With LDA, we obtain for rhombohedral GaP in No. 166 (remark: doubtful: it includes the strain energy of another functional's geometry) a ΔE relative to the ZB phase of 126.8 meV/atom.